Computed values

surface reaction (CH3)2NNH2_ads → CH3N(CH2)NH2_ads + H_ads on Rh(111) with 7.9 × 10¹⁴ cm⁻² of preadsorbed NH, 1.01 nm² surface supercell by harmonic transition-state theory on optB88-vdW//rev-vdW-DF2 (remark: the same calculation in rev-vdW-DF2 missed its lab check on clean surfaces' barriers; the barrier may be too high, as the path starts above the reactants' lowest state; may be too fast, as any rise to the separated fragments isn't counted) => log10 k_fwd (s⁻¹) at 200 °C -1.4, log10 k_fwd (s⁻¹) at 300 °C 1.0, log10 k_fwd (s⁻¹) at 400 °C 2.7, log10(sr) at 300 °C, with sr the reactive sticking coefficient without blocking by the layer -9.4
CH3* → CH2* + H* on Ir(100) by harmonic transition-state theory on optB88-vdW//rev-vdW-DF2 (remark: the same calculation in rev-vdW-DF2 missed its lab check on barriers) => log10 k_fwd (s⁻¹) at 200 °C 12.0, log10 k_fwd (s⁻¹) at 300 °C 12.2, log10 k_fwd (s⁻¹) at 400 °C 12.4, base-10 logarithm of the per-site reverse rate constant in s⁻¹ at 300 °C and unit coverages 8.2
reaction Ru(Me-amd)2(CO)2* → Ru(CH3NC(CH3)NCH2)(Me-amd)(CO)2* + H* on Al-terminated RuAl(100) precovered with 2.5 CH3 per nm², 1.61 nm² cell, Me-amd: N,N'-dimethylacetamidinate by harmonic transition-state theory on rev-vdW-DF2 (remark: this method missed its lab check on clean surfaces' barriers; the barrier may be far too high, as the path may not begin at the reactant's lowest pose; may be too fast, as any rise to the separated fragments isn't counted) => log10 k_fwd (s⁻¹) at 200 °C -1.4, log10 k_fwd (s⁻¹) at 300 °C 1.3, log10 k_fwd (s⁻¹) at 400 °C 3.1